Calculated properties

crystal	case	method	remark	result
fluorinated m-HfO$_{2}$(-111) at a coverage of 18.3 F atoms nm⁻²	Si atom (bonded to 3 H and N; Si-N 1.75 Å; one of 2 alike) of intact adsorbed trisilylamine, at a coverage of 0.76/nm²	HSE06 ΔSCF on r2SCAN+rVV10 geometries	not checked against measurements; the surface is metastable, as it has a lower form; a bond of the surface opens	ΔE$_{B}$(Si 2p3/2) relative to gaseous SiH$_{3}$(NSi$_{2}$H$_{6}$) (reference Si bound to 3 H and N) -0.41 eV
Co(iPr-dad)2 adsorbed on Si-terminated CoSi2(111) precovered with 2.0 N(CH3)2 per nm²	1.49 nm² cell, iPr-dad: 1,4-diisopropyl-1,4-diazabutadiene	rev-vdW-DF2	-	longest C-C bond length in the adsorbate 1.53 Å; r$_{max}$(Co–N), adsorbate-internal bonds 1.90 Å; r$_{max}$(C–N), adsorbate-internal bonds 1.48 Å